* amorphous Al2O3 surface at a coverage of 7.2 F atoms per nm², surface Al atom (bonded to 4 O and F, and to Cl of the adsorbate; 1.7 Å below the adsorbate-free surface's top heavy atom) beside intact adsorbed ZrCl4, adsorbate coverage of 0.90 per nm²: HSE06 ΔSCF on r2SCAN+rVV10 geometries (remark: its lab check passed, but had no case like this; one small patch, and a learned potential made the glass; the surface is metastable, as it has a lower form; a bond of the surface opens) core-level Al 2p3/2 binding-energy shift (relative to the substrate's own line) 0.44 eV